BaSrMgP2 in Cmc21 / r2SCAN+rVV10 / rms displacement along one axis at 0 K (Ba): 0.041 Å / rms displacement along one axis at 0 K (Sr): 0.043 Å / rms displacement along one axis at 0 K (Mg): 0.058 Å / rms displacement along one axis at 0 K (P): 0.053 Å